DFT results

Compound & Space group & Theory & Result \\
\hline
Th$_{2}$SbN$_{2}$ & I4/mmm, No. 139 & r²SCAN & ΔE$_{f}$ -1.75 eV per atom \\
Cs$_{3}$FeBr$_{5}$ & I4/mcm, No. 140 & r²SCAN & ΔE$_{f}$ -1.64 eV per atom \\
yttrium monoxide (YO) & R$\bar{3}$m, No. 166 & isotropic Eliashberg theory in r²SCAN & isotropic Eliashberg T$_{c}$ (r2SCAN, SOC-corrected where applicable) 0.0 K \\
Ti3N & R-3c & r²SCAN, from the optical spectrum & intraband plasma frequency 2.78 eV \\